Simulation summary

At the r2SCAN-D4//ωB97X-D3(BJ) level, gaseous CrOF⁻ (quintet, anion of: fluorooxochromium) shows an electronic energy of the triplet relative to the quintet of 0.54 eV.